formula; theory; remark; activation enthalpy at 298 K (one step, from separated reactants) [kJ/mol]
gas-phase reaction WBr4 + NH3 → WBr3(NH2) + HBr; r²SCAN-D4//PBE0-D3(BJ); "not checked against measurements; the barrier from the reactants' complex may be much higher"; 56.4